Calculated properties

formula, space group, functional, wavelength of the reflectance dip [nm], dip reflectance [%]
AgAu2, Cmcm, r²SCAN, 390, 37
Fe2Rh, Cmcm, r²SCAN, 470, 55
Nb2CuZn, P4/mmm, r²SCAN, 610, 50
Sc2Pd2Zn, Immm, r²SCAN, 510, 39
IrCuSn4, I41/amd, r²SCAN, 740, 61
ThGeTe, I4/mmm, r²SCAN+rVV10, 660, 32
SrCaY2Se4, P2/m, r²SCAN+rVV10, 550, 5
Fe4CoSi, P4/mmm, r²SCAN, 450, 50
Au2AsTe, Cm, r²SCAN+rVV10, 630, 42
LaPdAg, P-62m, r²SCAN, 480, 37
SrAu2Ge2, P4/nmm, r²SCAN, 400, 42
ZrPd6Pt2, P42/mnm, r²SCAN, 480, 54
YZr2In, Cmcm, r²SCAN, 580, 46
Ba3Ag, Immm, r²SCAN, 480, 41
Cu5As2, Ibam, r²SCAN, 690, 42
TiAu6Al2, Fmmm, r²SCAN, 410, 51
LiBa2AlGe2, Ibam, r²SCAN, 400, 43
ThNi2P2, Pnma, r²SCAN, 600, 41
BaSrCuGe2Si, Fmmm, r²SCAN, 420, 38
HfIn2, Pnma, r²SCAN, 480, 52
Ti4Ta2Si3C3, C2/c, r²SCAN, 400, 44
YCu3Ni4O12, Im-3, r²SCAN+U, 520, 23
ZrNi4B4, P42/nmc, r²SCAN, 740, 52
La2Ir3CuGa4, P-4m2, r²SCAN, 620, 51
Hf2Rh9Sn, P4/mmm, r²SCAN, 510, 51
Ti4GeN2, Cmcm, r²SCAN, 430, 41
La6CoIn2C, R-3, r²SCAN, 690, 48
Y4RhGa12, Im-3m, r²SCAN, 540, 56
ScCoNiIn, F-43m, r²SCAN, 660, 50
BaCuZn2, R3m, r²SCAN, 410, 27
Ti3Ni2Al3, P-62m, r²SCAN, 390, 45
hafnium metal, Im-3m, r²SCAN, 480, 30